crystal, space group, functional, maximum phonon frequency at Γ (simulation cell) [1/cm]
zinc-blende CdSe, F-43m, WC, 194.6